formula & space group & system & theory & remark & result \\
\hline
ordered Ga₀.₈Al₀.₂As & I4̄ & under biaxial strain of +1.5% in the (001) plane, other dimensions fixed & DFT-LDA & - & electron band mass 0.04 m₀ \\
Hg₂ZnSb₂ & P3m1 & under biaxial strain of -0.5% in the (0001) plane & r2SCAN meta-GGA & - & V/N 26 Å^3/atom \\
Co₄PdFe & Pmm2 & - & MACE-MPA-0 (machine-learned potential) & - & lowest zone-center optical phonon frequency (negative if imaginary) 88.02 cm⁻¹ \\
Y2NiZn & P21/m & - & DFT (PBEsol) & - & V/N 21 Å^3/atom \\
In₇GaP₂As₆ & Pmm2 & - & r2SCAN meta-GGA & - & length of lattice vector a 4.244 Å; b lattice parameter 8.492 Å; unit cell dimension c 12.01 Å; crystal density 5.316 g cm⁻³; mean distance to the closest neighbouring atom 2.558 Å; d_min(As–first shell) 2.478 Å \\
Ag2CuAl3 & P3m1 & - & PET-MAD-S 1.6 (machine-learned potential) & - & C44 23.96 GPa; Poisson's ratio (Voigt–Reuss–Hill average) 0.361; isotropic aggregate VP 4.646 km s⁻¹; aggregate shear-wave velocity VS 2.167 km s⁻¹; Debye characteristic temperature from elastic data 290.9 K \\
In2Ti2O7 & C2/m & - & HSE06 hybrid DFT & - & V/N 14 Å^3/atom \\
KSc₂I₆ & P3̄1m & - & optPBE-vdW & - & average DOS within approximately ±0.2 eV of the Fermi level 1.302 states/eV per atom \\
Al₅As₄Bi & I4̄ & - & HSE06 hybrid DFT & - & heat of formation -0.5 eV/atom \\
Sc3Ag3VS8 & R-3m & - & r2SCAN-L & - & average DOS within approximately ±0.4 eV of the Fermi level 0.355 states/eV per atom; near-EF spin polarization 59.59 %; max. atomic spin moment ms 1.240 μB \\
Sr₂CoPd₃Al₄ & P4̄m2 & same cell size and shape as Sr₂CoPd₃Ga₄ & DFT-LDA & - & magnetic moment 0.0 μB/atom \\
KBaI2Br & Pmmm & at 1.5 GPa, started as Pmmm & HSE06 hybrid DFT & - & theoretical band-gap energy 3.5 eV \\
ZnInPSe & R3m & - & BLYP & - & C13 22.68 GPa; C33 92.38 GPa; C44 21.48 GPa; Poisson's ratio (Voigt–Reuss–Hill average) 0.265; isotropic aggregate VP 4.236 km s⁻¹; aggregate shear-wave velocity VS 2.397 km s⁻¹ \\
ordered Mg₀.₅Hg₀.₅Te & Pmn2₁ & +0.75% strain applied along the [010] axis & HSE06 hybrid DFT & - & length of lattice vector a 4.618 Å; b lattice parameter 9.248 Å; unit cell dimension c 6.481 Å; crystal density 5.760 g cm⁻³; mean distance to the closest neighbouring atom 2.810 Å; d_min(Hg–first shell) 2.840 Å \\
D022 Pd₃In & - & -1.5% strain applied along the [100] axis & DFT-LDA & - & average DOS within approximately ±0.2 eV of the Fermi level 0.477 states/eV per atom; mean carrier speed at the Fermi energy 5.591 10⁵ m/s \\
Li2RaGeSe4 & I-42m & -1.6% uniaxial strain along [100] & DFT (PBEsol) & - & electron band mass 0.39 m₀ \\
Na₂InBiI₆ & R3 & under biaxial strain of +0.5% in the (0001) plane & r2SCAN meta-GGA & - & direction-averaged hole mass mh (harmonic mean) 0.477 m₀ \\
FrKAgAuTe₂ & P3m1 & - & PET-MAD-S 1.6 (machine-learned potential) & - & heat of formation -0.7 eV/atom \\
Y2Ni3MnGe4 & P-4m2 & - & v2-sregTM & doubtful & near-EF spin polarization 7.75 % \\
Au2CuZrTe4 & I-42m & - & DFT (PBEsol) & without LO-TO splitting & highest-frequency Γ mode without LO–TO splitting 213 cm⁻¹ \\
AsNS2Cl6 & Immm & - & TASK & - & theoretical band-gap energy 1.9 eV \\
YInC₃N₆ & Cm & - & r2SCAN meta-GGA & - & electron band mass 1.23 m₀ \\
CaCuFeGe₂ & I4̄m2 & under biaxial strain of -2.4% in the (001) plane & PBEsol+DMFT & not the ground state & max. long-lived d moment (PM state) 1.272 μB; maximum equal-time d-shell moment 2.062 μB; quasiparticle mass renormalization 2.382 \\
Nb6AlGaC2 & Amm2 & +3% biaxial strain in the (010) plane, other dimensions held & DFT (PBEsol) & - & elastic strain energy 33.25 meV atom⁻¹; mean in-plane stress σ∥ (positive = tensile) 11.27 GPa \\